AgCu4 (C2/m, #12), -1% isotropic strain within the (100) plane / r²SCAN / lattice constant a 8.712 Å / lattice constant b 2.653 Å / lattice constant c 6.362 Å / density 9.530 g/cm³ / mean distance to the nearest neighbour 2.507 Å / shortest distance from Ag to its first shell of neighbours 2.603 Å
Pb4S3Se (R-3m), at 1.5 GPa / PBE / lattice constant a 4.245 Å / lattice constant c 41.60 Å / density 7.702 g/cm³ / mean distance to the nearest neighbour 2.992 Å